{"compound": "NaAuCl2", "space_group": "No. 123", "method": "r2SCAN", "volume [Å³ per atom]": 21.4}
{"compound": "AlInGa6As8", "space_group": "No. 121", "system": "[100] axis strained uniaxially by +0.5%", "method": "HSE06@PBE", "calculated smallest direct gap [eV]": 1.420}